DFT results

When orthorhombic YGa3N4 (#65) is calculated with DFT-PBE, the ρ is 6.623 g/cm^3, the average nearest-neighbor distance is 2.146 angstrom, the a-axis lattice constant is 6.334 angstrom, the lattice parameter b is 8.712 angstrom, the c is 3.218 angstrom and the mean distance d_avg of the 6 nearest atoms from the Ga site is 2.203 angstrom.

When Ge2Sc2O5 (P-3m1) is calculated with r2SCAN+rVV10, the ρ is 4.528 g/cm^3, the average nearest-neighbor distance is 2.191 angstrom, the a-axis lattice constant is 3.239 angstrom, the c is 12.72 angstrom and the mean distance d_avg of the 3 nearest atoms from the Sc site is 2.003 angstrom.